DFT results

Formula & Space group & Case & Method & Remark & Total magnetic moment change ΔM [Bohr magnetons] \\
\hline
Ta4NbC4 & I4/m & neutral Ta vacancy, Ta-rich & DFT (r2SCAN) & ends as Nb on Ta's site, 4.5 Å from a vacancy of Nb & 0.0 \\